Computed values

Compound & Space group & System & Theory & Result & measured \\
\hline
Br1 Cl1 Cu2 I1 K1 & P2₁/m, monoclinic & - & r2SCAN+rVV10 & quadrupole coupling size (Cl) 16.5 MHz; highest NQR line (Cl) 9.06 MHz & - \\
NiPd3Si4 & P21/m & - & DFT (r2SCAN) & bulk modulus 167 GPa & - \\
Br3 Ho2 N1 & C2/m, monoclinic & - & r2SCAN+rVV10 & volume 24.9 Å³/atom & - \\
Ag3 Ba3 Pd2 & Cmcm, orthorhombic & - & DFT (r2SCAN) & formation energy -0.40 eV/atom & - \\
Ru1 Sc2 Zn4 & P4/nmm, tetragonal & ruthenium-99 Mössbauer spectra & DFT (r2SCAN) & isomer shift against Ru metal (Ru) -0.36 mm/s; quadrupole coupling (Ru) 1.47 mm/s; field gradient Vzz (Ru) 19.0 ×10²¹ V/m²; field gradient's asymmetry (Ru) 0.00 & - \\
C2 In1 Na1 O6 & R-3, rhombohedral & - & DFT (r2SCAN) & volume 11.2 Å³/atom & - \\
gamma-lithium orthovanadate & - & - & DFT (r2SCAN) & elastic constant (C44) 45.9 GPa; elastic constant (C55) 37.5 GPa; elastic constant (C66) 33.4 GPa & - \\
Ni5 Pt1 & P4/mmm, tetragonal & - & DFT (r2SCAN) & colour CIELAB (L*) 87; colour CIELAB (a*) 1; colour CIELAB (b*) 0.00; colour CIELAB (C*) 1 & - \\
Al1 C1 Ta2 & R3m, rhombohedral & - & DFT (r2SCAN) & shear modulus 126 GPa; Young's modulus 315 GPa; Poisson ratio 0.25; density 11.7 g/cm³; hydrostatic bulk modulus 207 GPa; universal anisotropy index 0.27 & Al1 C1 Ta2 (211 MAX phase, P63/mmc): shear modulus 121 GPa, Young's modulus 292 GPa, Poisson's ratio 0.2; Al1 C1 Ta2 (MAX 211): bulk modulus 251 GPa (anvil cell compression); Al1 C1 Ta2 (P63/mmc): density 11.46 g/cm³ \\
Al6 Hf1 Zr1 & I4mm, tetragonal & - & DFT (r2SCAN) & nearest neighbours (Al–Al) 2.82 Å; nearest neighbours (Hf–Al) 2.82 Å; nearest neighbours (Zr–Al) 2.82 Å & - \\
B6 O12 S1 Zn4 & I-43m, cubic & - & DFT (r2SCAN) & formation energy -2.26 eV/atom & - \\
Co6 Ni1 Ti5 & Immm, orthorhombic & - & DFT (r2SCAN) & resistivity times mean free path along worst axis 26.1 ×10⁻¹⁶ Ω m²; spin polarisation of current 73 % & - \\
AuTi4N3 & P63/mmc & - & DFT (r2SCAN) & unscreened plasma energy of free electrons 3.06 eV; least unscreened plasma energy over polarisations 2.88 eV; lowest plasmon 12.87 eV; plasmonic quality −ε1/ε2 at 633 nm 0.42; sunlight absorbed by an opaque piece 35 %; daylight through a 10 nm film 29 % & - \\
Ni1 Pt1 Sc2 & Fm-3m, cubic & - & DFT (r2SCAN) & mean Bader charge (Sc) 1.60 e; mean Bader charge (Ni) -1.04 e; mean Bader charge (Pt) -2.15 e & - \\
Ca2Ir2Ga & C2/c & - & DFT (r2SCAN) & electrons per atom (filled shells, Ir 5d) 8.4; band centre from the Fermi level (filled shells, Ir 5d) -2.18 eV; electrons per atom (filled shells, Ga 4s) 1.4; band centre from the Fermi level (filled shells, Ga 4s) -6.51 eV; electrons per atom (filled shells, Ga 4p) 2.4; band centre from the Fermi level (filled shells, Ga 4p) -2.89 eV & - \\
Ca5 Hg3 & I4/mcm, tetragonal & - & DFT (r2SCAN) & shear modulus 9.1 GPa; Young's modulus 25.0 GPa; Poisson ratio 0.37; density 5.43 g/cm³; hydrostatic bulk modulus 31.5 GPa; universal anisotropy index 3.1 & - \\